{"compound": "PtRu5", "space_group": "P-62m, No. 189", "method": "DFT-r2SCAN", "width of hyperbolic range [eV]": 0.00, "mean interband ε2 from 800 to 2500 nm": 88}
{"compound": "Ag3AuZn3", "space_group": "Cmmm", "method": "DFT-r2SCAN", "width of hyperbolic range [eV]": 0.00, "mean interband ε2 from 800 to 2500 nm": 56}
{"compound": "C2Cr4GeZn", "space_group": "P-6m2, No. 187", "method": "DFT-r2SCAN", "width of hyperbolic range [eV]": 0.00, "mean interband ε2 from 800 to 2500 nm": 36}
{"compound": "AuSeTe", "space_group": "P2/c, No. 13", "method": "r2SCAN+rVV10", "width of hyperbolic range [eV]": 0.00, "mean interband ε2 from 800 to 2500 nm": 42}
{"compound": "AlAuCaIn", "space_group": "Amm2, No. 38", "method": "DFT-r2SCAN", "width of hyperbolic range [eV]": 0.00, "mean interband ε2 from 800 to 2500 nm": 25}
{"compound": "Ga2RhSc", "space_group": "Cmcm, No. 63", "method": "DFT-r2SCAN", "width of hyperbolic range [eV]": 0.00, "mean interband ε2 from 800 to 2500 nm": 28}
{"compound": "CaPd3Sb2", "space_group": "C2/m, No. 12", "method": "DFT-r2SCAN", "width of hyperbolic range [eV]": 0.00, "mean interband ε2 from 800 to 2500 nm": 35}
{"compound": "SrIrAl9", "space_group": "P63/mmc", "method": "DFT-r2SCAN", "width of hyperbolic range [eV]": 0.00, "mean interband ε2 from 800 to 2500 nm": 44}
{"compound": "Al2NbPd3", "space_group": "P4/mmm, No. 123", "method": "DFT-r2SCAN", "width of hyperbolic range [eV]": 0.00, "mean interband ε2 from 800 to 2500 nm": 23}
{"compound": "PSSc2", "space_group": "R-3m, No. 166", "method": "DFT-r2SCAN", "width of hyperbolic range [eV]": 0.00, "mean interband ε2 from 800 to 2500 nm": 2.8}
{"compound": "Pd3Sc2", "space_group": "Cmcm, No. 63", "method": "DFT-r2SCAN", "width of hyperbolic range [eV]": 0.00, "mean interband ε2 from 800 to 2500 nm": 31}
{"compound": "PdAg", "space_group": "P-6m2", "method": "DFT-r2SCAN", "width of hyperbolic range [eV]": 0.00, "mean interband ε2 from 800 to 2500 nm": 19}
{"compound": "CuNi2Zn3", "space_group": "P4/mmm, No. 123", "method": "DFT-r2SCAN", "width of hyperbolic range [eV]": 0.00, "mean interband ε2 from 800 to 2500 nm": 27}
{"compound": "Ag4TiZn5", "space_group": "P4/mmm, No. 123", "method": "DFT-r2SCAN", "width of hyperbolic range [eV]": 0.00, "mean interband ε2 from 800 to 2500 nm": 38}
{"compound": "Au2BaGaGe", "space_group": "I-4m2, No. 119", "method": "DFT-r2SCAN", "width of hyperbolic range [eV]": 0.00, "mean interband ε2 from 800 to 2500 nm": 34}
{"compound": "InNi4Zn", "space_group": "C2/m, No. 12", "method": "DFT-r2SCAN", "width of hyperbolic range [eV]": 0.00, "mean interband ε2 from 800 to 2500 nm": 32}
{"compound": "AlBa3Pd3", "space_group": "Cmcm, No. 63", "method": "DFT-r2SCAN", "width of hyperbolic range [eV]": 0.00, "mean interband ε2 from 800 to 2500 nm": 34}
{"compound": "AgAu3Ca2", "space_group": "Cm, No. 8", "method": "DFT-r2SCAN", "width of hyperbolic range [eV]": 0.00, "mean interband ε2 from 800 to 2500 nm": 23}
{"compound": "Ag5Al3Sr2", "space_group": "Ibam, No. 72", "method": "DFT-r2SCAN", "width of hyperbolic range [eV]": 0.00, "mean interband ε2 from 800 to 2500 nm": 48}
{"compound": "Au3Ba4Ga", "space_group": "Pmm2, No. 25", "method": "DFT-r2SCAN", "width of hyperbolic range [eV]": 0.00, "mean interband ε2 from 800 to 2500 nm": 27}
{"compound": "MgNi2Y6", "space_group": "Immm, No. 71", "method": "DFT-r2SCAN", "width of hyperbolic range [eV]": 0.00, "mean interband ε2 from 800 to 2500 nm": 38}
{"compound": "Ba2Pt4Sb3Sn", "space_group": "P-4m2, No. 115", "method": "DFT-r2SCAN", "width of hyperbolic range [eV]": 0.00, "mean interband ε2 from 800 to 2500 nm": 26}
{"compound": "Ir5La2P2", "space_group": "P4/mmm, No. 123", "method": "DFT-r2SCAN", "width of hyperbolic range [eV]": 0.02, "mean interband ε2 from 800 to 2500 nm": 39}
{"compound": "Au2Ca3Zn9", "space_group": "Immm, No. 71", "method": "DFT-r2SCAN", "width of hyperbolic range [eV]": 0.00, "mean interband ε2 from 800 to 2500 nm": 51}